Simulation summary

According to r2SCAN on HSE06 geometries, Si on B's site next to a vacancy of N in BN [F-43m] (charge 0, spin 1, about C3v symmetry, nucleus: B with 3 N at 1.54 to 1.56 Å and 1 Si at 2.18 Å, 2.18 Å from the atom with the most spin, mean of 3 alike) (remark: in a test radical the isotropic part was over 25% off the all-electron value) has an isotropic ¹¹B hyperfine coupling constant of 94.4 MHz and a b(¹¹B) (A∥ = a + 2b) of 13.8 MHz.